{"formula": "Cl_O in a-InGaZnO4", "case": "EF at the CB minimum, chemical potentials set to half the Cl2 and O2 energies, oxygen site previously 1.86 Å from Ga, 1.97 Å from Zn and 2.21 Å from In", "xc": "DD-PBE0", "remark": "a learned potential made the glass; not checked against measurements; one site in one model; includes a lasting rearrangement of the glass", "E^f (q = -1) [eV]": 3.27}